HSE06 + one-dimensional multiphonon theory run on diamond cubic Si in Fd-3m, Al on Si's site next to Al on Si's site, net spin 0 μB at charge 0 and 1 μB at charge -1 (remark: from an extrapolated curve; such values missed their lab check badly, and real capture can be far faster) finished: direct multiphonon capture cross-section at 150 K (hole capture at charge -1) = 1.2e-14 cm², direct multiphonon capture cross-section at 450 K (hole capture at charge -1) = 1.7e-14 cm², direct multiphonon capture coefficient at 300 K (hole capture at charge -1) = 2.1e-07 cm³/s, activation energy of the capture cross-section near 300 K (hole capture at charge -1) = 0.01 eV